Calculated properties

r²SCAN on HSE06 geometries gives the Hf_Al-S_N associate in aluminum nitride (AlN) (charge 0, spin 1, about C3v symmetry, nucleus: S with 3 Al at 2.19 Å and 1 Hf at 2.40 Å, part of the defect, 2.4 Å from the atom with the most spin) a ³³S nuclear quadrupole coupling constant of 2.35 MHz and a spin density integrated over the atom's Voronoi cell of 0.181 electrons.
HSE06 gives Bi on Si's site next to S on Si's site in diamond cubic Si (Fd-3m) (charge 0, spin 1/2, about Cs symmetry, nucleus: S with 3 Si at 2.30 to 2.33 Å, part of the defect, 2.33 Å from the atom with the most spin) (remark: probably depends on the cell's size) a ³³S nuclear quadrupole coupling constant of 27.2 MHz, a nuclear quadrupole coupling asymmetry η of 0.01, a spin density integrated over the atom's Voronoi cell of 0.035 electrons, a local s-channel spin population (PAW-sphere projection) of 0.027 electrons, a spin-up minus spin-down p occupation in the atom's PAW sphere of -0.002 electrons and an integrated d spin density inside the atomic PAW sphere of 0.003 electrons.
PBEsol on HSE06 geometries gives S_C in cubic diamond (carbon) (charge +1, spin 1/2, about C3v symmetry, nucleus: S with 4 C at 1.69 to 1.82 Å, part of the defect and with the most spin) a ³³S nuclear quadrupole coupling constant of 17.0 MHz and a spin density integrated over the atom's Voronoi cell of 0.335 electrons.
HSE06 predicts that the N_O-S_O associate in β-gallia (C2/m, no. 12) (charge 0, spin 1/2, on the O site with 3 Ga at a mean 1.91 Å and the O site with 3 Ga at a mean 1.87 Å, about C1 symmetry, nucleus: S with 3 Ga at 2.19 to 2.28 Å, part of the defect, 3.21 Å from the atom with the most spin) (remark: this charge is never the stable one; the sign means little, as η is near 1) has a ³³S nuclear quadrupole coupling constant of 7.66 MHz and a nuclear quadrupole coupling asymmetry η of 0.99.
r²SCAN on HSE06 geometries gives the S_O-Sn_Hf associate in baddeleyite-type hafnium dioxide (charge +1, spin 1/2, on the O site with 3 Hf at a mean 2.08 Å, about C1 symmetry, nucleus: S with 1 Sn at 2.33 Å, 2 O at 2.37 to 2.61 Å and 3 Hf at 2.48 to 2.88 Å, part of the defect and with the most spin) (remark: this charge is never the stable one) a ³³S nuclear quadrupole coupling constant of -25.5 MHz and a spin density integrated over the atom's Voronoi cell of 0.467 electrons.